DFT results

Task: estimate the r2SCAN result for germanium substituting for gallium together with added hydrogen near the amorphous SiO2/amorphous InGaZnO4 interface (d_int = 2.5 Å (in a-InGaZnO4, from interface #1)) (remark: one site in one model; not checked against measurements).
Answer: binding energy (positive if bound) relative to interstitial H 6.0 Å into the amorphous InGaZnO4 (Fermi level at the VBM of amorphous InGaZnO4) -0.30 eV, binding energy (positive if bound) relative to interstitial H 6.0 Å into the amorphous InGaZnO4 (Fermi level at mid-gap of amorphous InGaZnO4) -0.30 eV and binding energy (positive if bound) relative to interstitial H 6.0 Å into the amorphous InGaZnO4 (Fermi level at the CBM of amorphous InGaZnO4) -0.30 eV